DFT results

| formula | space group | functional | result |
|---|---|---|---|
| Y₁₀Sn₃Sb₃ | P6̄2m | DFT-r2SCAN | cell volume per atom 28.1 Å^3/atom |
| MgN₂I₂ | C2/m | r2SCAN+rVV10 shifted to the HSE06 gap | photon energy hν at the 1 per micron onset of direct absorption 5.11 eV; calculated absorption threshold measured from the band-gap energy 0.55 eV; photon energy hν at the 10 per micron onset of direct absorption 5.61 eV; coefficient of direct absorption for 589 nm light 0.00 per μm; ideal solar cell efficiency for a 0.5 μm thick absorber with direct absorption only 0.0 % |